Calculated properties

gaseous Nb(NtBu)(OH)3⁺, doublet, cation of: (tert-butylimido)trihydroxoniobium; ωB97X-D3(BJ); largest ∠O–Nb–O: 116 deg